Simulation summary

Calculations on monoclinic BaMg6Al3 (P21/c) with DFT-r2SCAN yield an EFG tensor eigenvalue Vzz for Ba of 1.84 ×10²¹ V/m², a barium electric field gradient (EFG) asymmetry parameter of 0.24, a Ba quadrupolar coupling constant CQ (absolute value) of 10.5 MHz and a highest ν_NQR(Ba) of 5.30 MHz.